According to DD-PBE0, Na2AlH5 in P4/mmm (+2.4% biaxial strain in the (110) plane) has an onset of strong absorption (10 per μm) of 7.162 eV, a reflectance at 589 nm of 5.564 %, a refractive index at 589 nm of 1.617, an extinction coefficient at 589 nm of 0.000, a refractive index at 193 nm of 2.013 and an extinction coefficient at 193 nm of 0.024.
According to r2SCAN+rVV10, CdHgGe2P3As in P1 has an onset of strong absorption (10 per μm) of 1.698 eV, a reflectance at 589 nm of 43.36 %, a refractive index at 589 nm of 4.258, an extinction coefficient at 589 nm of 1.558, a refractive index at 193 nm of 1.454 and an extinction coefficient at 193 nm of 2.354.